{"formula": "D03 Fe3Ge", "case": "(1 0 0) surface, top layer FeGe, then 2 Fe", "xc": "DFT-r2SCAN", "workfunction [eV]": 4.03}
{"formula": "scandium oxysulfide", "sg": "P63/mmc", "case": "interstitial O (O_i)", "xc": "DFT-HSE06", "remark": "further charges may be stable", "ε(0/2−) − E_v [eV]": 1.55, "E_c − ε(0/2−) [eV]": 1.64}
{"formula": "CdZnS2", "sg": "Pmc21", "case": "S on Cd's site, in the growth that favours it most", "xc": "r2SCAN with HSE06 band edges", "remark": "further charges may be stable", "energy of defect formation with the Fermi level at the gap centre [eV]": 1.91}
{"formula": "ZnCa2O2Br2", "sg": "I4/mmm", "xc": "r2SCAN+rVV10", "energy cost of exfoliation per unit area (ΔE_exf) [meV Å⁻²]": 18.6, "exfoliation energy [meV per atom]": 42, "ionization potential (IP) of the isolated layer [eV]": 4.78, "single-layer electron affinity [eV]": 2.17}
{"formula": "As2O5", "sg": "P212121", "case": "As vacancy, site 4a at 0.12 0.65 0.9", "xc": "r2SCAN with HSE06 band edges", "remark": "further charges may be stable", "ε(3−/4−) − E_v [eV]": 3.40, "E_c − ε(3−/4−) [eV]": 0.37}
{"formula": "wurtzite gallium nitride", "case": "vacancy-assisted diffusion of substitutional Zr on Ga sites, -2 charge state", "xc": "RPA+ on HSE06's orbitals", "remark": "this method missed its lab check", "migration energy barrier for 3D percolation [eV]": 2.72}
{"formula": "chalcopyrite copper aluminum diselenide", "case": "interstitial Cu (Cu_i)", "xc": "r2SCAN with HSE06 band edges", "number of singly occupied orbitals in the +1 charge state": 0.00, "number of singly occupied orbitals in the 0 charge state": 1, "number of singly occupied orbitals in the -1 charge state": 0.00}
{"formula": "Zn2CdS3", "sg": "Cc", "case": "F at the S position (FS), crystallographic site 4a located at 0.14, 0.09, 0.39", "xc": "r2SCAN with HSE06 band edges", "number of singly occupied orbitals in the +1 charge state": 0.00, "number of singly occupied orbitals in the 0 charge state": 1, "number of singly occupied orbitals in the -1 charge state": 0.00}
{"formula": "Ag2Al2TeSe3", "sg": "C2", "case": "N on Se's site, site 2b at 0 0.74 0.5, in the growth that favours it most", "xc": "r2SCAN+rVV10 with HSE06 band edges", "energy of defect formation with the Fermi level at the gap centre [eV]": 2.21}
{"formula": "Pb8InRb5", "sg": "R-3m", "case": "(01-12) surface, top layer Rb (out of RbPb), then Pb (out of RbPb) and Rb, from the bulk band edges", "xc": "DFT-HSE06", "electron affinity χ [eV]": 1.91}
{"formula": "Cu7Si", "sg": "Fm-3m", "case": "(1 1 0) surface, top layer 2 Cu (out of Cu3Si), then 4 Cu and, on the other side, top layer CuSi (out of Cu3Si), then 4 Cu", "xc": "DFT-r2SCAN", "mean surface energy γ [J/m²]": 1.71, "mean surface stress (f_xx + f_yy)/2 (tension positive) [N/m]": 2.0}
{"formula": "olivine-type Mg2GeSe4", "case": "Mg antisite on the Ge site (MgGe), in the growth limit that most favours this defect", "xc": "r2SCAN with HSE06 band edges", "remark": "further charges may be stable", "formation energy at the VBM for charge state +2 [eV]": 0.96, "formation energy at the VBM for charge state +1 [eV]": 1.94, "formation energy at the VBM for charge state 0 [eV]": 2.33, "formation energy at the VBM for charge state -1 [eV]": 2.99, "formation energy at the VBM for charge state -2 [eV]": 3.96}
{"formula": "GeNF", "sg": "Cmc21", "case": "(0 1 0) surface, top layer F, then Ge", "xc": "r2SCAN+rVV10", "displacement of surface fluorine atoms away from the middle of the slab [Å]": 0.01}
{"formula": "Mn2Ti4N", "sg": "Fd-3m", "xc": "DFT-r2SCAN", "minimum titanium–nitrogen bond distance d_min [Å]": 2.14, "minimum titanium–manganese bond distance d_min [Å]": 2.49}
{"formula": "copper tantalum telluride", "sg": "P-43m", "case": "Cu antisite on the Ta site (CuTa)", "xc": "r2SCAN+rVV10 with HSE06 band edges", "number of singly occupied orbitals in the +1 charge state": 1, "number of singly occupied orbitals in the -2 charge state": 2}
{"formula": "NiTaS5", "sg": "Cmcm", "case": "(0 4 1) surface, top layer S, then S (out of NiS2), TaS and S", "xc": "r2SCAN+rVV10", "workfunction [eV]": 6.25}
{"formula": "Dy2O3", "sg": "Ia-3", "case": "interstitial W", "xc": "DFT-HSE06", "remark": "further charges may be stable; 4f levels left out", "E_c − ε(3+/2+) [eV]": 2.32, "ε(2+/+) − E_v [eV]": 3.38, "E_c − ε(2+/+) [eV]": 2.10, "ε(+/0) − E_v [eV]": 4.26, "donor ionization energy (+/0) [eV]": 1.22}
{"formula": "Ni2GeSi", "sg": "Pmc21", "case": "(0 1 1) surface, top layer a half layer of Ge, then Ge and 2 Ni and, on the other side, top layer a half layer of Ge, then Si", "xc": "DFT-r2SCAN", "mean surface energy γ [J/m²]": 1.73, "mean surface stress (f_xx + f_yy)/2 (tension positive) [N/m]": 2.1}
{"formula": "Ru5Si3", "sg": "Pbam", "case": "neutral Ru vacancy (VRu), at (0.16, 0.27, 0), Wyckoff 4g, in the Ru-rich regime", "xc": "DFT-r2SCAN", "E_f (unrelaxed) [eV]": 1.68, "total magnetic moment change ΔM [μB]": 0.0}
{"formula": "Sr3SbBO3", "sg": "P63/mmc", "xc": "r2SCAN with HSE06 band edges", "remark": "only lower bounds", "p-type pinning energy E_pin(p) − E_VBM [eV]": -0.40, "n-type doping limit below the CBM [eV]": 0.13}
{"formula": "Aurivillius-phase SrBi2Ta2O9", "sg": "Cmc21", "case": "interstitial H", "xc": "DFT-HSE06", "ε(+/0) − E_v [eV]": 3.77, "donor ionization energy (+/0) [eV]": 0.00}
{"formula": "YBiO4", "sg": "P2/c", "case": "interstitial Y, in equilibrium with the phases into which the crystal would decompose", "xc": "r2SCAN with HSE06 band edges", "energy of defect formation with the Fermi level at the gap centre [eV]": 2.16}
{"formula": "shandite Rh3Sn2S2", "sg": "R-3m", "case": "S migration by the vacancy mechanism, path: the easiest that leads in all three directions", "xc": "r2SCAN on a learned potential's paths", "3D migration barrier [eV]": 2.83}
{"formula": "Ge0.875Cd0.125Se", "sg": "Pnma", "case": "random alloy", "xc": "r2SCAN+rVV10", "remark": "The cell didn't keep the structure that is given, since its atoms moved up to 1.0 Å from their sites, the atoms of one kind of site moved 0.71 Å together and it was strained by 10%, so its values are those of a distorted form", "volume per atom [Å³ per atom]": 24.1}
{"formula": "AuPt2IrBa8", "sg": "Cmmm", "case": "(0 0 1) surface, top layer a half layer of Ba2Au, then Pt", "xc": "DFT-r2SCAN", "half the trace of the surface stress tensor (tensile positive) [N/m]": 0.3}
{"formula": "Pt3MnO6", "sg": "Cmmm", "case": "(1 0 0) surface, top layer a half layer of Pt, then 2 O, from the bulk band edges", "xc": "DFT-r2SCAN", "IP [eV]": 5.68}
{"formula": "Bi2(SeO3)3", "sg": "P21/c", "case": "Sn on Bi's site, site 4e at 0.33 0.13 0.69", "xc": "DFT-HSE06", "ε(+/−) − E_v [eV]": 2.45, "E_c − ε(+/−) [eV]": 2.33}
{"formula": "magnesium hexafluoroarsenate", "sg": "P-1", "xc": "r2SCAN+rVV10", "energy cost of exfoliation per unit area (ΔE_exf) [meV Å⁻²]": 14.8, "exfoliation energy [meV per atom]": 22, "ionization potential (IP) of the isolated layer [eV]": 11.25, "single-layer electron affinity [eV]": 4.93}
{"formula": "Mg2Te2O7", "sg": "Cm", "case": "O vacancy (VO), 4b site (0.39, 0.19, 0.68)", "xc": "DD-RSH-CAM", "remark": "From another starting structure this defect rearranged the whole cell, so a lower form exists, its energies are upper limits, and its levels may be wrong", "ε(2+/0) − E_v [eV]": 2.89, "E_c − ε(2+/0) [eV]": 3.27}
{"formula": "NaH", "sg": "Fm-3m", "case": "(210) surface, ending in half a plane of NaH over NaH, from the bulk band edges", "xc": "DFT-HSE06", "IP [eV]": 5.04}
{"formula": "CuAsO4", "sg": "C2/m", "case": "Co at the Cu position (CoCu)", "xc": "DFT-HSE06", "remark": "further charges may be stable", "ε(+/0) − E_v [eV]": 0.08, "donor ionization energy (+/0) [eV]": 2.07}
{"formula": "strontium zirconate", "sg": "Cmcm", "case": "(0 0 1) surface, top layer O, then Zr2O2, from the bulk band edges", "xc": "DFT-HSE06", "IP [eV]": 6.43}